DFT results

hexagonal ordered Ge₀.₇₅Si₀.₂₅ (space group #187)
functional: DFT-HSE06
calculated band gap: 0.8 eV

orthorhombic TiAg₂K₂Se₄ (space group #21)
functional: DFT-HSE06
calculated band gap: 2.1 eV

hexagonal LiNa₂Sb (space group #194)
functional: B1WC
calculated band gap: 1.5 eV

WSeTe (space group C2/m), -3% biaxial strain in the (100) plane, other dimensions held
functional: optPBE-vdW
calculated band gap: 0.0 eV

RbAgSiF6 (space group P312)
functional: DFT-PBEsol
calculated band gap: 3.3 eV

tetragonal SnCuBaGe₂ (space group #107)
functional: DFT-HSE06
calculated band gap: 0.0 eV

2H-VTe2 (space group P63/mmc)
functional: vdW-DF2
calculated band gap: 0.0 eV

orthorhombic GaAl₂YN₄ (space group #25)
functional: DFT-HSE06
calculated band gap: 3.0 eV